Hf2Pd3Cu [P4mm] was studied in DFT (r2SCAN), where its mean atomic volume equals 16.4 Å³ per atom.